According to DFT-r2SCAN, PtIrRh2La6 (R3) has an ε″ (interband, 3 eV) of 14 and an ε″ (interband, 5 eV) of 7.9.
At the DFT-r2SCAN level, Zn5Mo4 (I4/mmm) shows an ε″ (interband, 3 eV) of 26 and an ε″ (interband, 5 eV) of 12.
At the DFT-r2SCAN level, VRh6Ge (P4/mmm) shows an ε″ (interband, 0.5 eV) of 57, an ε″ (interband, 0.75 eV) of 46, an ε″ (interband, 1 eV) of 67, an ε″ (interband, 1.25 eV) of 68, an ε″ (interband, 1.5 eV) of 70 and an ε″ (interband, 2 eV) of 51.
According to DFT-r2SCAN, Ba5Ga3Al2Sn (P-6m2) has an ε″ (interband, 3 eV) of 16 and an ε″ (interband, 5 eV) of 4.0.
According to DFT-r2SCAN, Sc3Mg4Al (Immm) has an ε″ (interband, 0.5 eV) of 57, an ε″ (interband, 0.75 eV) of 42, an ε″ (interband, 1 eV) of 42, an ε″ (interband, 1.25 eV) of 37, an ε″ (interband, 1.5 eV) of 32 and an ε″ (interband, 2 eV) of 20.
According to DFT-r2SCAN, Cu2Pd8Zr (C2/m) has an ε″ (interband, 0.5 eV) of 63, an ε″ (interband, 0.75 eV) of 54, an ε″ (interband, 1 eV) of 52, an ε″ (interband, 1.25 eV) of 49, an ε″ (interband, 1.5 eV) of 39 and an ε″ (interband, 2 eV) of 25.
According to DFT-r2SCAN, AlGa2Sc2 (Fdd2) has an ε″ (interband, 0.5 eV) of 89, an ε″ (interband, 0.75 eV) of 49, an ε″ (interband, 1 eV) of 33, an ε″ (interband, 1.25 eV) of 33, an ε″ (interband, 1.5 eV) of 27 and an ε″ (interband, 2 eV) of 16.
At the DFT-r2SCAN level, TaRuO4 (I41md) shows an ε″ (interband, 3 eV) of 5.6 and an ε″ (interband, 5 eV) of 3.5.
According to DFT-r2SCAN, YScCTe (P-6m2) has an ε″ (interband, 0.5 eV) of 4.5, an ε″ (interband, 0.75 eV) of 1.0, an ε″ (interband, 1 eV) of 5.8, an ε″ (interband, 1.25 eV) of 7.6, an ε″ (interband, 1.5 eV) of 9.6 and an ε″ (interband, 2 eV) of 11.
At the DFT-r2SCAN level, PdNiLa2N (P4/mmm) shows an ε″ (interband, 0.5 eV) of 22, an ε″ (interband, 0.75 eV) of 20, an ε″ (interband, 1 eV) of 14, an ε″ (interband, 1.25 eV) of 12, an ε″ (interband, 1.5 eV) of 15 and an ε″ (interband, 2 eV) of 19.
According to DFT-r2SCAN, Ti3RhSi3 (Cmcm) has an ε″ (interband, 3 eV) of 13 and an ε″ (interband, 5 eV) of 9.6.
According to DFT-r2SCAN, Sn4AgRh (I4/mcm) has an ε″ (interband, 0.5 eV) of 57, an ε″ (interband, 0.75 eV) of 50, an ε″ (interband, 1 eV) of 49, an ε″ (interband, 1.25 eV) of 40, an ε″ (interband, 1.5 eV) of 41 and an ε″ (interband, 2 eV) of 29.
At the r²SCAN+rVV10 level, Cu2Ba3Sb4 (C2/m) shows an ε″ (interband, 0.5 eV) of 14, an ε″ (interband, 0.75 eV) of 10, an ε″ (interband, 1 eV) of 6.0, an ε″ (interband, 1.25 eV) of 4.2, an ε″ (interband, 1.5 eV) of 5.9 and an ε″ (interband, 2 eV) of 8.1.
According to DFT-r2SCAN, Ag3Pt (P4/mmm) has an ε″ (interband, 0.5 eV) of 45, an ε″ (interband, 0.75 eV) of 32, an ε″ (interband, 1 eV) of 16, an ε″ (interband, 1.25 eV) of 12, an ε″ (interband, 1.5 eV) of 13 and an ε″ (interband, 2 eV) of 13.
At the DFT-r2SCAN level, SrPtN (P42/mmc) shows an ε″ (interband, 0.5 eV) of 26, an ε″ (interband, 0.75 eV) of 21, an ε″ (interband, 1 eV) of 7.5, an ε″ (interband, 1.25 eV) of 3.7, an ε″ (interband, 1.5 eV) of 2.8 and an ε″ (interband, 2 eV) of 2.6.
According to DFT-r2SCAN, GaRhZr4 (I422) has an ε″ (interband, 3 eV) of 15 and an ε″ (interband, 5 eV) of 9.4.
At the r²SCAN+rVV10 level, AgEuSb (P63/mmc) shows an ε″ (interband, 0.5 eV) of 12, an ε″ (interband, 0.75 eV) of 9.5, an ε″ (interband, 1 eV) of 8.0, an ε″ (interband, 1.25 eV) of 4.4, an ε″ (interband, 1.5 eV) of 4.6 and an ε″ (interband, 2 eV) of 13.
According to DFT-r2SCAN, Ga5Ir6Sc (Cmmm) has an ε″ (interband, 0.5 eV) of 30, an ε″ (interband, 0.75 eV) of 30, an ε″ (interband, 1 eV) of 27, an ε″ (interband, 1.25 eV) of 22, an ε″ (interband, 1.5 eV) of 18 and an ε″ (interband, 2 eV) of 17.
According to DFT-r2SCAN, Sn3Hf5S (P63/mcm) has an ε″ (interband, 0.5 eV) of 53, an ε″ (interband, 0.75 eV) of 47, an ε″ (interband, 1 eV) of 30, an ε″ (interband, 1.25 eV) of 21, an ε″ (interband, 1.5 eV) of 20 and an ε″ (interband, 2 eV) of 21.
At the DFT-r2SCAN level, Ca2MgZn3Sn4 (P-4m2) shows an ε″ (interband, 3 eV) of 22 and an ε″ (interband, 5 eV) of 5.2.
According to DFT-r2SCAN, TlAu5K3 (Imma) has an ε″ (interband, 0.5 eV) of 25, an ε″ (interband, 0.75 eV) of 20, an ε″ (interband, 1 eV) of 24, an ε″ (interband, 1.25 eV) of 26, an ε″ (interband, 1.5 eV) of 20 and an ε″ (interband, 2 eV) of 16.
According to DFT-r2SCAN, CuMnTi2 (Fm-3m) has an ε″ (interband, 3 eV) of 26 and an ε″ (interband, 5 eV) of 9.8.
At the DFT-r2SCAN level, PdCsH3 (P63/mmc) shows an ε″ (interband, 0.5 eV) of 25, an ε″ (interband, 0.75 eV) of 3.9, an ε″ (interband, 1 eV) of 1.4, an ε″ (interband, 1.25 eV) of 0.72, an ε″ (interband, 1.5 eV) of 0.45 and an ε″ (interband, 2 eV) of 0.27.
At the DFT-r2SCAN level, Ca2Pd4CuSb3 (P-4m2) shows an ε″ (interband, 0.5 eV) of 68, an ε″ (interband, 0.75 eV) of 32, an ε″ (interband, 1 eV) of 23, an ε″ (interband, 1.25 eV) of 18, an ε″ (interband, 1.5 eV) of 17 and an ε″ (interband, 2 eV) of 10.
At the DFT-r2SCAN level, Ag2PtBa3 (P2/m) shows an ε″ (interband, 0.5 eV) of 32, an ε″ (interband, 0.75 eV) of 31, an ε″ (interband, 1 eV) of 22, an ε″ (interband, 1.25 eV) of 14, an ε″ (interband, 1.5 eV) of 11 and an ε″ (interband, 2 eV) of 8.2.
According to r²SCAN+rVV10, La3SbSe2 (Immm) has an ε″ (interband, 3 eV) of 5.5 and an ε″ (interband, 5 eV) of 6.9.
According to r²SCAN+rVV10, InPa2Sb3 (P-4m2) has an ε″ (interband, 0.5 eV) of 93, an ε″ (interband, 0.75 eV) of 35, an ε″ (interband, 1 eV) of 22, an ε″ (interband, 1.25 eV) of 20, an ε″ (interband, 1.5 eV) of 25 and an ε″ (interband, 2 eV) of 24.
According to r²SCAN+rVV10, RaTeSe2 (Pm) has an ε″ (interband, 0.5 eV) of 40, an ε″ (interband, 0.75 eV) of 29, an ε″ (interband, 1 eV) of 17, an ε″ (interband, 1.25 eV) of 11, an ε″ (interband, 1.5 eV) of 10 and an ε″ (interband, 2 eV) of 5.3.
According to DFT-r2SCAN, SrMgPd2Ga (I-4m2) has an ε″ (interband, 3 eV) of 6.8 and an ε″ (interband, 5 eV) of 3.4.
At the DFT-r2SCAN level, Al6Ga12Ge (R-3) shows an ε″ (interband, 3 eV) of 14 and an ε″ (interband, 5 eV) of 2.7.
According to DFT-r2SCAN, Pt2LaSi (Cmcm) has an ε″ (interband, 3 eV) of 10 and an ε″ (interband, 5 eV) of 8.3.
At the DFT-r2SCAN level, SnAl4Pd3La2 (P-4m2) shows an ε″ (interband, 3 eV) of 8.9 and an ε″ (interband, 5 eV) of 8.6.